First-principles data

r²SCAN+rVV10 run on RbI₂Br₄ (Fddd) finished: states at the Fermi level per eV per atom of its element (I 5p) = 0.86, states at the Fermi level per eV per atom of its element (Br 4p) = 0.40
r²SCAN run on La4YMg (P4/mmm) finished: states at the Fermi level per eV per atom of its element (La 5d) = 0.86, states at the Fermi level per eV per atom of its element (La 4f) = 0.090, states at the Fermi level per eV per atom of its element (Y 4d) = 0.75
r²SCAN run on K₃Hg₁₁ (Immm) finished: states at the Fermi level per eV per atom of its element (Hg 5d) = 0.004
r²SCAN run on MgPd₉Te₂ (P4/mmm) finished: states at the Fermi level per eV per atom of its element (Pd 4d) = 0.59, states at the Fermi level per eV per atom of its element (Te 5s) = 0.070, states at the Fermi level per eV per atom of its element (Te 5p) = 1.00